DFT results

a shorted capacitor of polar (Pca21) Hf0.5Zr0.5O2 (001) between Mo(110) electrodes, 8 cation planes thick, ordered alloy, bcc Mo strained to fit the film, abrupt single-domain model, polarization counted from cubic fluorite, with Nb in place of all the outermost cations and 1/2 O added for each outermost cation at its top interface, polarized away from the top interface, planes counted from the interface that the polarization points away from | r2SCAN+rVV10 (remark: not checked against measurements) | electronic density of states D(E_F) in cation layer 1 0.25 per eV per cation | electronic density of states D(E_F) in cation layer 2 0.0092 per eV per cation | electronic density of states D(E_F) in cation layer 3 0.00051 per eV per cation | electronic density of states D(E_F) in cation layer 4 3.7e-05 per eV per cation | electronic density of states D(E_F) in cation layer 5 4.5e-05 per eV per cation | electronic density of states D(E_F) in cation layer 6 0.00060 per eV per cation